Calculated properties

cubic MgZr₃N (Pm-3m, no. 221) by r2SCAN -> imaginary part of the interband dielectric function at 0.5 eV 22, imaginary part of the interband dielectric function at 0.75 eV 33, imaginary part of the interband dielectric function at 1 eV 31, imaginary part of the interband dielectric function at 1.25 eV 23, imaginary part of the interband dielectric function at 1.5 eV 21, imaginary part of the interband dielectric function at 2 eV 16
tetragonal Ti₃TaMn₂ (P4/mmm, no. 123) by r2SCAN -> imaginary part of the interband dielectric function at 0.5 eV 64, imaginary part of the interband dielectric function at 0.75 eV 52, imaginary part of the interband dielectric function at 1 eV 34, imaginary part of the interband dielectric function at 1.25 eV 28, imaginary part of the interband dielectric function at 1.5 eV 27, imaginary part of the interband dielectric function at 2 eV 21
tetragonal Ti₃Tc₂Ag (P4/mmm, no. 123) by r2SCAN -> imaginary part of the interband dielectric function at 3 eV 25, imaginary part of the interband dielectric function at 5 eV 9.7
Sr2Pt5Ga4 (Fmmm) by r2SCAN -> imaginary part of the interband dielectric function at 3 eV 6.6, imaginary part of the interband dielectric function at 5 eV 6.2
CeCuGe (P63/mmc) by r2SCAN -> imaginary part of the interband dielectric function at 0.5 eV 9.3, imaginary part of the interband dielectric function at 0.75 eV 11, imaginary part of the interband dielectric function at 1 eV 29, imaginary part of the interband dielectric function at 1.25 eV 33, imaginary part of the interband dielectric function at 1.5 eV 24, imaginary part of the interband dielectric function at 2 eV 16
MgCoRh2N (P4/mmm) by r2SCAN -> imaginary part of the interband dielectric function at 3 eV 8.5, imaginary part of the interband dielectric function at 5 eV 6.5
Y3ScIr4 (P4/mmm) by r2SCAN -> imaginary part of the interband dielectric function at 0.5 eV 80, imaginary part of the interband dielectric function at 0.75 eV 72, imaginary part of the interband dielectric function at 1 eV 44, imaginary part of the interband dielectric function at 1.25 eV 28, imaginary part of the interband dielectric function at 1.5 eV 18, imaginary part of the interband dielectric function at 2 eV 9.8
tetragonal ordered YIn₀.₅Al₀.₅ (P4/mmm, no. 123) by r2SCAN -> imaginary part of the interband dielectric function at 3 eV 13, imaginary part of the interband dielectric function at 5 eV 4.8
LaNiSb (P63mc) by r2SCAN -> imaginary part of the interband dielectric function at 3 eV 11, imaginary part of the interband dielectric function at 5 eV 12
orthorhombic CoNiAs (Pnma, no. 62) by r2SCAN -> imaginary part of the interband dielectric function at 0.5 eV 49, imaginary part of the interband dielectric function at 0.75 eV 44, imaginary part of the interband dielectric function at 1 eV 42, imaginary part of the interband dielectric function at 1.25 eV 32, imaginary part of the interband dielectric function at 1.5 eV 26, imaginary part of the interband dielectric function at 2 eV 25
orthorhombic ScCoGe₃ (Cmmm, no. 65) by r2SCAN -> imaginary part of the interband dielectric function at 3 eV 16, imaginary part of the interband dielectric function at 5 eV 13
monoclinic Y₂ScZrAs₄ (P2/m, no. 10) by r2SCAN -> imaginary part of the interband dielectric function at 3 eV 11, imaginary part of the interband dielectric function at 5 eV 9.3
orthorhombic Y₅ScZn₆ (Cmmm, no. 65) by r2SCAN -> imaginary part of the interband dielectric function at 3 eV 13, imaginary part of the interband dielectric function at 5 eV 5.0
monoclinic SrCu₂Sb₂ (C2/m, no. 12) by r2SCAN -> imaginary part of the interband dielectric function at 3 eV 13, imaginary part of the interband dielectric function at 5 eV 7.7
orthorhombic NiIn₃ (Pnma, no. 62) by r2SCAN -> imaginary part of the interband dielectric function at 0.5 eV 75, imaginary part of the interband dielectric function at 0.75 eV 63, imaginary part of the interband dielectric function at 1 eV 56, imaginary part of the interband dielectric function at 1.25 eV 52, imaginary part of the interband dielectric function at 1.5 eV 42, imaginary part of the interband dielectric function at 2 eV 27
trigonal LiGdCu₂P₂ (P-3m1, no. 164) by r2SCAN -> imaginary part of the interband dielectric function at 0.5 eV 2.1, imaginary part of the interband dielectric function at 0.75 eV 7.5, imaginary part of the interband dielectric function at 1 eV 13, imaginary part of the interband dielectric function at 1.25 eV 13, imaginary part of the interband dielectric function at 1.5 eV 15, imaginary part of the interband dielectric function at 2 eV 16
orthorhombic Y₄Si₇ (Pmm2, no. 25) by r2SCAN -> imaginary part of the interband dielectric function at 0.5 eV 79, imaginary part of the interband dielectric function at 0.75 eV 50, imaginary part of the interband dielectric function at 1 eV 38, imaginary part of the interband dielectric function at 1.25 eV 33, imaginary part of the interband dielectric function at 1.5 eV 26, imaginary part of the interband dielectric function at 2 eV 21
tetragonal BaCaLa₂Pt (P4/mmm, no. 123) by r2SCAN -> imaginary part of the interband dielectric function at 0.5 eV 60, imaginary part of the interband dielectric function at 0.75 eV 36, imaginary part of the interband dielectric function at 1 eV 26, imaginary part of the interband dielectric function at 1.25 eV 22, imaginary part of the interband dielectric function at 1.5 eV 16, imaginary part of the interband dielectric function at 2 eV 14
tetragonal Mg₄In₃ (I4/mmm, no. 139) by r2SCAN -> imaginary part of the interband dielectric function at 3 eV 5.1, imaginary part of the interband dielectric function at 5 eV 0.85
La2ScInO (P4/mmm) by r2SCAN -> imaginary part of the interband dielectric function at 0.5 eV 24, imaginary part of the interband dielectric function at 0.75 eV 39, imaginary part of the interband dielectric function at 1 eV 36, imaginary part of the interband dielectric function at 1.25 eV 32, imaginary part of the interband dielectric function at 1.5 eV 24, imaginary part of the interband dielectric function at 2 eV 17
tetragonal Ca₄PdAu (P4/mmm, no. 123) by r2SCAN -> imaginary part of the interband dielectric function at 0.5 eV 39, imaginary part of the interband dielectric function at 0.75 eV 31, imaginary part of the interband dielectric function at 1 eV 24, imaginary part of the interband dielectric function at 1.25 eV 29, imaginary part of the interband dielectric function at 1.5 eV 27, imaginary part of the interband dielectric function at 2 eV 12
tetragonal LaAl₄ (I4/mmm, no. 139) by r2SCAN -> imaginary part of the interband dielectric function at 0.5 eV 44, imaginary part of the interband dielectric function at 0.75 eV 50, imaginary part of the interband dielectric function at 1 eV 51, imaginary part of the interband dielectric function at 1.25 eV 37, imaginary part of the interband dielectric function at 1.5 eV 30, imaginary part of the interband dielectric function at 2 eV 25
cubic Hf₂MoCu (Fm-3m, no. 225) by r2SCAN -> imaginary part of the interband dielectric function at 0.5 eV 50, imaginary part of the interband dielectric function at 0.75 eV 69, imaginary part of the interband dielectric function at 1 eV 53, imaginary part of the interband dielectric function at 1.25 eV 35, imaginary part of the interband dielectric function at 1.5 eV 30, imaginary part of the interband dielectric function at 2 eV 23
CrNiRhIr (Pmm2) by r2SCAN -> imaginary part of the interband dielectric function at 3 eV 22, imaginary part of the interband dielectric function at 5 eV 6.2